When a vacancy of Si in HfSiO4 (space group I41/amd) (in its lowest form at each charge) is calculated with DFT-HSE06 (remark: the same atoms are lower as another defect; the supercell may bias an open shell's anisotropy; not checked against measurements), the slope of the formation energy with tensile biaxial strain in the (001) plane (charge 0) is -109 meV/%, the slope of the formation energy with tensile strain under uniaxial stress along [100] (charge 0, minimum over orientations) is -62 meV/% and the slope of the formation energy with tensile strain under uniaxial stress along [100] (charge 0, maximum over orientations) is -42 meV/%. We ran transition-state theory on rev-vdW-DF2//r2SCAN+rVV10 on MoCl5 adsorbed on a full inhibitor layer of trimethoxy(propyl)silane (bound by Si(nPr)(OMe)3 → SiC5H13O2* + CH3O*; 1.3 per nm²), less one molecule per cell, on bare C54-TiSi2(001) (1.57 nm² cell) (remark: not checked against measurements; the slab has a lower form; with estimated vibrations) and found that its Arrhenius activation energy of molecular desorption (400 °C) is 7.41 eV, its log10 of the rate constant of molecular desorption in s⁻¹ (250 °C) is -52.1, its log10 of the rate constant of molecular desorption in s⁻¹ (400 °C) is -36.1 and its log10 of the rate constant of molecular desorption in s⁻¹ (550 °C) is -26.0. When substitutional In (Mo site) at the mixed-character 1/2⟨111⟩ dislocation with 71° between line and Burgers vector in Mo (space group Im3̄m, No. 229) (b = 1/2⟨111⟩, line direction ⟨111⟩, slip plane (110), defect spacing of 8.1 Å along the line) is calculated with RPBE on PBEsol geometries (remark: the same calculation in r2SCAN missed its lab check in other metals), the binding energy to the dislocation (positive if they attract) is 0.90 eV. We ran LAK on r2SCAN geometries on a Ga atom (bonded to 4 O; 3.34 Å from the defect) at interstitial H (charge +1; as a hydroxyl; nearest metals Zn at 2.4 Å, Ga at 2.4 Å, In at 2.7 Å, Zn at 3.1 Å and In at 3.1 Å) in a-InGaZnO (In:Ga:Zn = 1:3:2) (remark: such values missed their lab check; a learned potential made the glass) and found that its quadrupole coupling C_Q of ⁷¹Ga is -20.7 MHz. We ran DFT-r2SCAN on Pt₇Li (space group Fm3̄m, No. 225) (remark: not checked against measurements) and found that its ballistic conductance per area (across the (001) plane) is 1.39 ×10¹⁵ S/m², its ballistic conductance per area (across the (110) plane) is 1.39 ×10¹⁵ S/m², its ballistic conductance per area (across the (111) plane) is 1.31 ×10¹⁵ S/m² and its ballistic conductance per area (mean over all planes) is 1.39 ×10¹⁵ S/m². We ran LAK on r2SCAN geometries on an O atom (bonded to 2 In and 1 Ga at 1.81 to 2.17 Å) in amorphous In-Ga mixed oxide with a molar In-to-Ga ratio of 1:1 (quenched, defect-free, sample ID 2) (remark: such values missed their lab check; a learned potential made the glass) and found that its quadrupole coupling C_Q of ¹⁷O is 3.57 MHz. When the reaction PhPO3H2 → C6H6O3P* + H* (by C-H scission; PhPO3H2 = phenylphosphonic acid) on bare W(110) (1.13 nm² cell) is calculated with rev-vdW-DF2//r2SCAN+rVV10 (remark: r2SCAN+rVV10 missed its lab check on barriers), the activation barrier (from the adsorbed state) is 0.91 eV and the transition-state energy (relative to the separated reactants) is -2.95 eV. When oxygen vacancy in TaN(001)/a-HfO₂/TaN(001) stack with oxygen content raised by 4.8 atoms per nm² (amorphous HfO₂ region, 9.6 Å away from the last atomic plane of the electrode at interface 2, bonded to 4×Hf, 8.0×10¹³ cm⁻²) is calculated with DFT-r2SCAN (remark: one site in one model; not checked against measurements), the formation energy at the electrode's Fermi level (against O2 molecules) is 6.06 eV, the scavenging energy to move this site's O into the electrode (negative if favourable) (in a vacancy of N that the electrode already has) is 4.15 eV and the energy to move this site's O to the nearer interface (negative if favourable) is 3.20 eV. We ran PBEsol on rescaled r2SCAN geometries on a suspended (110)-oriented film, 1.77 nm in thickness, of Ir (space group Fm3̄m, No. 225) (13 ML, T = 300 K, I ∥ [001]) (remark: not checked against measurements) and found that its ballistic conductance per width is 27.8 G₀/nm, its ballistic conductance per cross-sectional area is 1.22 ×10¹⁵ S/m², its ratio to the bulk's ballistic conductance per area is 0.593 and its ratio to the bulk's conductivity (at the same constant relaxation time) is 0.353. We ran ωB97M-V without VV10//ωB97X-D3(BJ) on gaseous GeOCl (name: chlorooxogermanium) (remark: not checked against measurements) and found that its mean static electronic polarizability is 7.72 Å³. When a Ga atom (bonded to 4 O; 2.43 Å from the defect) at interstitial H (charge +1; as a hydroxyl; nearest metals Zn at 2.3 Å, Ga at 2.4 Å, Ga at 2.8 Å, Zn at 3.0 Å and Zn at 3.1 Å) in amorphous Ga-Zn mixed oxide with a molar Ga-to-Zn ratio of 1:2 is calculated with DFT-r2SCAN (remark: such values missed their lab check; a learned potential made the glass; includes a lasting rearrangement of the glass), the quadrupole coupling C_Q of ⁷¹Ga is 25.3 MHz and the field-gradient asymmetry η is 0.54. We ran DFT-r2SCAN on CoZr₆As₂ (space group P6̄2m, No. 189) and found that its lattice constant a is 7.508 Å and its lattice constant c is 3.571 Å. When the reaction SiCl(NH₂)₂(g) + e⁻ → SiCl(NH₂)(g) + NH₂⁻(g) is calculated with CCSD(T)//ωB97X-D3(BJ) (remark: not checked against measurements), the thermochemical threshold energy at 0 K is 1.75 eV. When a Ga atom (neighbours O at 1.81, 1.85 and 1.86 Å; H at 1.57 Å; nearest metal Zn at 3.10 Å; 1.57 Å from the defect) at an O vacancy holding two H (charge +1; as two H on metals; the missing O was bonded to 2 Ga and 2 Zn; nearest metals Ga at 2.0 Å, Zn at 2.0 Å, Zn at 2.3 Å, Ga at 2.4 Å and Ga at 3.3 Å) in amorphous Ga-Zn mixed oxide with a molar Ga-to-Zn ratio of 5:1 is calculated with DFT-r2SCAN (remark: a learned potential made the glass; this form is never the stable one in HSE06), the net s spin on the atom (in its PAW sphere) is 0.008 electrons, the net p spin on the atom (in its PAW sphere) is 0.016 electrons and the net d spin on the atom (in its PAW sphere) is 0.003 electrons. We ran DFT-PBEsol on the band of the bend of SiH bonded to Ge and two Si (2 modes per cell) at the reacting site before the step H* + H* → H2(g) (at two bonded surface atoms (Ge-H and Ge-H)) on H-terminated Si(110) (A_cell = 1.3 nm²) (remark: not checked against measurements; rough, from few k-points) and found that its infrared intensity (per cell, summed over both in-plane directions) is 580 km/mol. When chlorine incorporated on the sulfur sublattice (Cl_S) in rhombohedral MoS₂ (Wyckoff 3a site, 3-fold coordinated by Mo, mean neighbour distance 2.40 Å) is calculated with DD-RSH-CAM (remark: this method missed its lab check on levels), the zero phonon line (hole capture at charge 0) is 0.84 eV. We ran HSE06 on r2SCAN geometries on a Zn atom (bonded to 4 O; 3.34 Å from the defect) at an O vacancy (charge +2; the missing O was bonded to 1 In, 1 Ga and 1 Zn; nearest metals Zn at 2.0 Å, In at 2.3 Å, Ga at 2.9 Å, Zn at 3.2 Å and Ga at 3.3 Å) in underdense amorphous InGaZnO₄ of density 4.75 g/cm³ (remark: such values missed their lab check; a learned potential made the glass) and found that its quadrupole coupling C_Q of ⁶⁷Zn is 24.0 MHz. When the vacancy–germanium complex (Vac_N–Ge_Si) in β-Si₃N₄ (charge 0, spin 1/2, on the N site with 3 Si at a mean 1.73 Å, about Cs symmetry, nucleus: Si with 3 N at 1.72 to 1.74 Å, with the most spin) is calculated with r2SCAN on HSE06 geometries (remark: the isotropic part lacks core polarization), the isotropic ²⁹Si hyperfine coupling a is -574 MHz and the axial ²⁹Si hyperfine coupling b (A∥ = a + 2b) is -36.2 MHz. When Sn migration by the vacancy mechanism in MgO (space group Fm-3m) (path: the lowest for long-range travel, on Mg's site, paired with a vacancy of Mg, charge 0) is calculated with DFT-r2SCAN (remark: not checked against measurements), the migration barrier at a hydrostatic volume change of -1.5% is 3.098 eV, the migration barrier at a hydrostatic volume change of +1.5% is 3.036 eV, the migration barrier at -2% biaxial strain in the (001) plane in the most favourable orientation is 3.003 eV, the migration barrier at +2% biaxial strain in the (001) plane in the most favourable orientation is 2.788 eV, the migration barrier at -1% strain under uniaxial stress along [110] in the most favourable orientation is 3.029 eV and the migration barrier at +1% strain under uniaxial stress along [110] in the most favourable orientation is 2.881 eV. We ran one-shot HSE06 on r2SCAN+rVV10 orbitals and geometries on a free-standing (100) film of 10 cation layers cut from rutile (P42/mnm) SnO2 (bare) (remark: not checked against measurements; the k-mesh can miss a band edge) and found that its ionisation energy (mean of both faces) is 9.23 eV. When the aqueous reaction H2O2 + SiH3(GeH3) → H2O + GeH2(OH)(SiH3) (undissociated molecules at 1 mol/L in pure water, no explicit solvent) is calculated with DLPNO-CCSD(T)/CBS//B3LYP-D4 plus ωB97M-V/SMD solvation (remark: checked against only a few measurements), the Gibbs energy of reaction at 25 °C is -360.5 kJ/mol. We ran HSE06-D3//r2SCAN+rVV10 on SiH2(NMe2)2 adsorbed on bare anatase TiO2(101) (undissociated, 0.86 molecules/nm²) (remark: not checked against measurements; partly dissociated, with a bond stretched by over 18%) and found that its adsorption energy (negative if bound) is -1.74 eV. We ran rev-vdW-DF2 on the band of the bend of CH bonded to two C and Hf (mixed with the C-C stretch of CH bonded to two C and Hf; the highest in wavenumber of 6 such; 2 modes per cell) at the reacting site after the step O-H* + O-Hf(C5H5)(NMe2)2* → (O)2Hf(C5H5)(NMe2)* + HNMe2 (earlier: HfCp(NMe2)3 binds at O-H and loses NMe2 as HNMe2) on amorphous SiO₂ with a surface OH density of 4.1 nm⁻² (A_cell = 1.5 nm²) (remark: not checked against measurements; one small patch, and a learned potential made the glass; the product may have lower forms) and found that its infrared intensity (per cell, field normal to the surface) is 0.7 km/mol. We ran LAK on SrMg2Pd (space group Cmcm) (r2SCAN structure, axes a < c < b) and found that its ballistic conductance per area (across the (001) plane) is 0.565 ×10¹⁵ S/m², its ballistic conductance per area (across the (100) plane) is 0.467 ×10¹⁵ S/m², its ballistic conductance per area (across the (010) plane) is 0.306 ×10¹⁵ S/m², its ballistic conductance per area (across the (110) plane) is 0.475 ×10¹⁵ S/m², its ballistic conductance per area (across the (101) plane) is 0.521 ×10¹⁵ S/m² and its ballistic conductance per area (across the (011) plane) is 0.515 ×10¹⁵ S/m². We ran ωB97M-V/SMD//B3LYP-D4 with no outer waters on the conversion of [Pb(H₂O)₆]²⁺ to [Pb(C₃H₄N₂)(H₂O)₄]²⁺ in water with uptake of one C₃H₄N₂ and loss of 2 H₂O (ligand, in any protonation state: pyrazole) (remark: this method missed its lab check; the method's mean absolute error on like measurements is 8.1 log units) and found that its log10 of the binding constant at 25 °C is 0.0 and its standard Gibbs energy of reaction at 25 °C is 0.2 kJ/mol. We ran LAK on r2SCAN geometries on an O atom (bonded to 3 In and 1 Ga at 1.83 to 2.58 Å) in a-InGaZnO (In:Ga:Zn = 4:2:3) (quenched, defect-free, sample ID 3) (remark: such values missed their lab check; a learned potential made the glass) and found that its quadrupole coupling C_Q of ¹⁷O is 2.84 MHz. We ran RPBE//rev-vdW-DF2 on CCHCCHO adsorbed on Ru(10-15) (remark: the same calculation in rev-vdW-DF2 missed its lab check) and found that its formation energy (against CH4(g), H2O(g) and H2(g)) is 5.40 eV. When a surface Hf atom (bonded to 6 O, and to O of the adsorbate; 1.9 Å below the adsorbate-free surface's top heavy atom) beside reacted SOCl2 (split into ClOS (on Hf and O) and Cl (on Hf)) on hydroxylated monoclinic HfO₂(1̄11) surface (2.3 terminal OH/nm², 2.3 bridging OH/nm²) (adsorbed at a surface density of 0.76 × 10¹⁴ per cm²) is calculated with r2SCAN+rVV10 (remark: other products may be lower), the shortest bond length Hf-O is 2.02 Å, the longest bond length Hf-O is 2.28 Å and the bond length Hf-O (to the adsorbate) is 2.42 Å. We ran ωB97M-V/SMD//B3LYP-D4 on the first transition state in the aqueous cleavage of the Si-H bond of SiH(SiH3)2-H (a cluster model of silicon) by F⁻ with NH4⁺ (3 further explicit waters, etchant at 1 mol/L, its parts already together, associative path; at this point: Si-F forms) and found that its Si-H Wiberg bond order (bond to the leaving group) is 0.85, its intrinsic atomic orbital charge on the central Si is 0.30 e, its intrinsic atomic orbital charge on the leaving H is -0.23 e and its Si-F Wiberg bond order (forming bond) is 0.14. We ran HSE06 on r2SCAN geometries on an O atom (bonded to 3 Ga; 2.23 Å from the defect) at an O vacancy holding one H (charge -1; as H on metal; the missing O was bonded to 2 In and 2 Ga; nearest metals Ga at 2.0 Å, In at 2.1 Å, In at 2.2 Å, Ga at 2.2 Å and In at 3.5 Å) in a-InGaZnO (In:Ga:Zn = 3:2:1) (remark: such values missed their lab check; a learned potential made the glass; metals trap two of the electrons, and in HSE06 such forms are almost never as stable as charge +1) and found that its quadrupole coupling C_Q of ¹⁷O is 5.61 MHz. We ran ωB97X-D3(BJ) on gaseous SiPh⁻ (triplet, anion of: phenylsilicon) and found that its Hirshfeld charge on the Si atom is -0.49 e, its Hirshfeld charge on the phenyl ligand is -0.51 e, its Hirshfeld spin population on the Si atom is 1.61 and its Hirshfeld spin population on the phenyl ligand is 0.39. When monoclinic (P21/c) ZrO2 with La on 12.5% of the cation sites and compensating vacancies on 3.12% of the O sites (clamped to the polar phase's (111) plane at +2% biaxial strain, in its own lowest orientation, one quasi-random Zr28La4O62 cell) is calculated with r2SCAN+rVV10, the mean Bader charge of La is 2.15 e, the mean Bader charge of Zr is 2.67 e and the mean Bader charge of O is -1.34 e.